Simulation summary

huntite-type EuAl₃B₄O₁₂ by PBEsol => cell parameter a 9.326 Å, lattice parameter c 7.274 Å [expt.: a = 9.319, c = 7.273 Å (huntite)]
In3AlPAs3 [Pm], neutral Al interstitial, 32-atom cell, from the pure elements by PBEsol => defect formation enthalpy ΔHf 2.60 eV
Mo3WSb6 [Cm] by PET-MAD-S 1.6 (machine-learned potential) => cell volume per atom 21.4 A^3/atom
YSc₃Sb₄ [Cmmm] by r2SCAN => near-Fermi-level density of states (DOS, window half-width ≈ 0.4 eV) 0.153 states/eV per atom